With r²SCAN, we obtain for the Cu$_{2}$AsS$_{3}$ (110) surface (Cmc2$_{1}$, no. 36) a work function φ of 5.58 eV.
Calculations on the PrIrIn$_{2}$ (130) surface (Cmcm, no. 63) with r²SCAN yield a work function φ of 3.80 eV.
Calculations on the Cr$_{8}$Rh (101) surface (I4/mmm, no. 139) with r²SCAN yield a work function φ of 3.92 eV.
Calculations on the (20-21) surface of YRh5 (P6/mmm) with r²SCAN yield a work function φ of 4.26 eV.